Sc2SbAs [P4/mmm]; r2SCAN+rVV10 (remark: doubtful: it includes the strain energy of another functional's geometry); energy of mixing from ScSb and ScAs in the Fm-3m structure 67.63 meV/atom